Computed values

antipolar orthorhombic (Pbca) HfO2 with La on 12.5% of the cation sites and compensating vacancies on 3.12% of the O sites, with the dopants filling adjacent cation planes in turn, normal to the polar phase's a axis, Hf₂₈La₄O₆₂ cell at its equilibrium lattice parameters / LDA (remark: not checked against measurements) / energy above the polar orthorhombic phase (Pca2_1): -18.3 meV per formula unit
tetragonal (P42/nmc) Hf0.25Zr0.75O2 with Y on 12.5% of the cation sites and compensating vacancies on 3.12% of the O sites, stress-free, one quasi-random Zr21Hf7Y4O62 cell / HSE06 on r2SCAN+rVV10 geometries (remark: the same calculation in r2SCAN+rVV10 missed its lab check; a more distorted form of the stress-free polar phase is lower) / energy above the polar orthorhombic phase (Pca2_1): -40.5 meV per formula unit
tetragonal P42/nmc Hf₀.₂₅Zr₀.₇₅O₂ with Sc substituting 12.5% of the cation sites and charge-compensating vacancies on 3.12% of the O sites, zero stress, one Zr₂₁Hf₇Sc₄O₆₂ special quasirandom structure (SQS) / r2SCAN+rVV10 (remark: this method missed its lab check) / energy above the polar orthorhombic phase (Pca2_1): -3.7 meV per formula unit
ZrO₂ with the monoclinic P21/c structure and dual cation substitution by La (12.5%) and Mo (6.25%), zero stress, one Zr₂₆La₄Mo₂O₆₄ special quasirandom structure (SQS) / r²SCAN (remark: not checked against measurements; the monoclinic phase is strongly distorted) / energy above the polar orthorhombic phase (Pca2_1): -32.7 meV per formula unit
Gd-doped m-Hf₀.₇₅Zr₀.₂₅O₂ (P21/c), 6.25 cat% Gd, with 1.56% compensating O vacancies, zero stress, one Hf₂₃Zr₇Gd₂O₆₃ special quasirandom structure (SQS) / r²SCAN (remark: not checked against measurements) / energy above the polar orthorhombic phase (Pca2_1): -46.5 meV per formula unit
P42/nmc ZrO₂ containing 6.25 cation% Al, 3.12 cation% Si and compensating vacancies on 1.56% of O sites, zero stress, one Zr₂₉Al₂SiO₆₃ special quasirandom structure (SQS) / LDA (remark: the same calculation in r2SCAN+rVV10 missed its lab check; the polar phase is strongly distorted) / energy above the polar orthorhombic phase (Pca2_1): -38.8 meV per formula unit
ZrO₂ with the monoclinic P21/c structure and dual cation substitution by Ge (6.25%) and Sn (6.25%), zero stress, one Zr₂₈Ge₂Sn₂O₆₄ special quasirandom structure (SQS) / r²SCAN (remark: not checked against measurements) / energy above the polar orthorhombic phase (Pca2_1): -32.8 meV per formula unit
Pbcn-phase HfO₂ with Si and Ti substituting 3.12% and 3.12% of the cations, respectively, zero stress, one Hf₃₀SiTiO₆₄ special quasirandom structure (SQS) / r²SCAN (remark: not checked against measurements) / energy above the polar orthorhombic phase (Pca2_1): -3.9 meV per formula unit
tetragonal (P42/nmc) Hf0.5Zr0.5O2 with La on 3.12% of the cation sites and H on 1.56% of the anion sites, stress-free, one quasi-random Zr16Hf15LaO63H cell / PBEsol (remark: the same calculation in r2SCAN+rVV10 missed its lab check) / energy above the polar orthorhombic phase (Pca2_1): 50.7 meV per formula unit
tetragonal (P42/nmc) ZrO2 with Tb on 18.8% of the cation sites and compensating vacancies on 4.69% of the O sites, stress-free, one quasi-random Zr26Tb6O61 cell / PBEsol (remark: the same calculation in r2SCAN+rVV10 missed its lab check; the polar phase is strongly distorted; a more distorted form of the stress-free polar phase is lower; nearer to cubic than to tetragonal) / energy above the polar orthorhombic phase (Pca2_1): -69.4 meV per formula unit
Hf₀.₅Zr₀.₅O₂ with the monoclinic P21/c structure and dual cation substitution by Al (12.5%) and Mo (6.25%), zero stress, one Hf₁₃Zr₁₃Al₄Mo₂O₆₄ special quasirandom structure (SQS) / PBEsol (remark: not checked against measurements) / energy above the polar orthorhombic phase (Pca2_1): -63.9 meV per formula unit
tetragonal (P42/nmc) Hf₀.₅Zr₀.₅O₂ co-doped with 6.25 at.% Ge and 6.25 at.% Ce (cation basis), zero stress, one Hf₁₄Zr₁₄Ge₂Ce₂O₆₄ special quasirandom structure (SQS) / LDA (remark: the same calculation in r2SCAN+rVV10 missed its lab check) / energy above the polar orthorhombic phase (Pca2_1): -51.5 meV per formula unit